Tl2TiBrCl5 (I4mm, no. 107) was studied in r²SCAN+rVV10, where its electron mass m* in the basal (ab) plane equals 2.6 m_e and its m_e*[001] equals 1.6 m_e.